Formula  Symmetry  Method  Result
orthorhombic ordered TlI0.25Br0.75  Cmmm, orthorhombic  r²SCAN+rVV10 shifted to the HSE06 gap  calculated optical absorption onset relative to Eg 0.27 eV; direct absorption edge (α = 10 μm⁻¹) 3.65 eV; α_dir(589 nm) 0.00 per μm; ideal solar cell efficiency for a 0.5 μm thick absorber with direct absorption only 7.8 %
manganotantalite (MnTa2O6)  -  r²SCAN+U  hole effective mass along the c axis 8.4 m0
monoclinic Sr5Au2N2  C2/m, monoclinic  r²SCAN+rVV10  L* 68; CIELAB a* 0.00; CIE b* 12; CIELAB chroma C* 12
rhombohedral Sb2Se2S  R-3m, rhombohedral  r²SCAN+rVV10  single-crystal elastic constant C11 97.9 GPa; single-crystal elastic constant C12 26.0 GPa; single-crystal elastic constant C13 19.2 GPa; single-crystal elastic constant C33 38.0 GPa; single-crystal elastic constant C44 17.7 GPa; single-crystal elastic constant C14 -8.9 GPa